Relaxed structures from a DFT study of perovskite KTaO3; (111) film at +2% biaxial strain

They can include metastable forms, forms that only their symmetry keeps from distorting, and reference structures, such as a clean host or a free molecule. Many lattices were held, and may come from another functional. Learned potentials proposed many of the starting structures, and made any amorphous part.

A crystal, started in the perovskite structure (KTaO3), relaxed in PBEsol while clamped as a (111) film:
{"group": "Cm", "cell": {"a": 5.619, "b": 5.751, "c": 4.026, "beta": 91.78}, "sites": [["K", "2a", 0.4823, 0.5, 0.9729], ["O", "2a", 0.4755, 0, 0.9828], ["O", "4b", 0.2257, 0.2506, 0.4822], ["Ta", "2a", 0.4865, 0, 0.4671]]}

A crystal, started in the perovskite structure (KTaO3), relaxed in r2SCAN+rVV10 while clamped as a (111) film:
{"group": "Cm", "cell": {"a": 5.614, "b": 5.744, "c": 4.021, "beta": 91.78}, "sites": [["K", "2a", 0.4817, 0.5, 0.9736], ["O", "2a", 0.4761, 0, 0.9824], ["O", "4b", 0.2262, 0.2505, 0.4816], ["Ta", "2a", 0.4857, 0, 0.4679]]}

A crystal, started in the perovskite structure (KTaO3), relaxed in LDA while clamped as a (111) film:
{"group": "Cm", "cell": {"a": 5.573, "b": 5.708, "c": 3.989, "beta": 91.96}, "sites": [["K", "2a", 0.4796, 0.5, 0.9765], ["O", "2a", 0.4786, 0, 0.9783], ["O", "4b", 0.2287, 0.25, 0.4784], ["Ta", "2a", 0.4801, 0, 0.4755]]}
